{"compound": "Ag2 Hf1 O5 Ti1", "space_group": "Cmm2", "method": "DFT-r2SCAN", "calculated band-gap energy [eV]": 0.9}
{"compound": "Bi2 Mg9 Te6", "space_group": "C2", "method": "r2SCAN+rVV10", "cell volume per atom [Å^3/atom]": 34}
{"compound": "NaRuO2F2", "space_group": "I-42m", "method": "DFT-r2SCAN", "cell volume per atom [Å^3/atom]": 12}
{"compound": "Y2Br3", "space_group": "C2/m", "method": "diffusion Monte Carlo on cohesion (with LDA's fixed nodes)", "E_coh (DMC) [eV atom⁻¹]": 4.32}